| crystal | space group | case | functional | remark | result |
|---|---|---|---|---|---|
| CrSb₃S₈ | #166 | 2D sheet, 2-layer | HSE03 | - | max. atomic spin moment m_s 2.864 μ_B |
| Sc₂AsPO₆ | #160 | - | r2SCAN meta-GGA | - | formation energy from the elements -2.68 eV per atom |
| PdCuAg₃Au₃ | #5 | - | DFT-LDA | - | N(E) within ~0.4 eV of E_F 0.324 states/eV per atom |
| MgB2C2 | Pnnm | (001) surface, 5.5 Å film | r²SCAN+D3(BJ) | - | ionisation energy 5.25 eV |
| ScTe | P63/mmc | (11-20) surface, 8.1 Å film | HSE06 hybrid DFT | - | WF 3.45 eV |
| Hf₂CSn | #160 | neutral Hf vacancy (site 1 of 2), 28-atom supercell, referenced to the pure elements | GGA-PBEsol | - | E_f 4.45 eV |
| NbRhAu (110) | #107 | 4.7 Å thin film | WC | - | calculated E_gap 0.00 eV |
| Ir₇Ga | #225 | - | SevenNet-l3i5 (machine-learned potential) | - | formation energy from the elements -0.10 eV per atom |
| RuAl₆ | #63 | Mg substitutional on Ru, 1/4 substitution | GGA-PBEsol | - | N(E) within ~0.4 eV of E_F 0.382 states/eV per atom |
| Fe₂Pt₂Pd₅ (010) | #12 | 5.7 Å thin film | MACE-MPA-0 (machine-learned potential) | - | surface energy per unit area 1.76 J/m2 |
| Y2Pd2Cu3 | C2/m | - | PET-MAD-S 1.6 (machine-learned potential) | - | arithmetic mean of the Voigt and Reuss shear moduli 31.64 GPa; Young's modulus (Voigt–Reuss–Hill average) 85.38 GPa; Voigt-Reuss-Hill Poisson ratio ν_VRH 0.349; longitudinal sound velocity v_l (polycrystalline) 4.167 km s⁻¹; S-wave velocity of the polycrystalline material 2.006 km s⁻¹; θ_D^el 258.4 K |
| SrRhAs | #194 | La substitutional on Sr, 1/8 substitution | AM05 | - | N(E) within ~0.4 eV of E_F 0.771 states/eV per atom |
| double perovskite Ba₂MoNiO₆ | - | neutral Mo antisite on the Ni site, 40-atom supercell, referenced to the pure elements | r2SCAN meta-GGA | not the ground state | E_f -1.08 eV |
| Ru₃Ga₂Al | - | (010)-oriented film, parent-cubic {110} orientation, thickness of about 13 Å, with replacement of the outermost gallium by silicon | HISS | - | calculated E_gap 0.00 eV |
| V5InB2 | Immm | - | HSE06 hybrid DFT | - | V/N 12.7 A^3/atom |
| TiNbMnRu | F-43m | (110) surface, 8.6 Å film | r²SCAN+rVV10 | doubtful: a missing or small moment may come from starting with too little spin, or none | N(E) within ~0.2 eV of E_F 0.697 states/eV per atom |
| chalcopyrite ZnGeP2 | I-42d | Be substituting for Ge, 1 in 10 | r2SCAN meta-GGA | - | energy of substitution 1.12 eV |
| Pt₅PdCo₆ | #71 | - | GGA-PBEsol | - | V/N 12.9 A^3/atom |
| SbVS₄ | #10 | 2D sheet, 3-layer | r²SCAN+D3(BJ) | - | calculated E_gap 0.00 eV |
| CsVMo2O8 | P-3 | - | rMS-RPBEl | - | calculated largest energy gap near the Fermi level 2.027 eV |
| Ca₅Bi₃ | #193 | neutral Bi vacancy, supercell of 32 atoms, under calcium-rich conditions | SevenNet-l3i5 (machine-learned potential) | - | E_f -0.02 eV |
| K₂CuNiF₆ | #139 | - | HSE06 hybrid DFT | doubtful | calculated largest energy gap near the Fermi level 2.414 eV; calculated highest occupied to lowest unoccupied eigenvalue gap 2.414 eV; max. atomic spin moment m_s 1.755 μ_B |
| RhPd₃ | #221 | neutral Pd vacancy, calculated in a cell of 32 atoms | HSE06 hybrid DFT | - | N(E) within ~0.4 eV of E_F 1.031 states/eV per atom |
| RhCu | #141 | - | GGA-PBEsol | - | θ_D^el 391.3 K |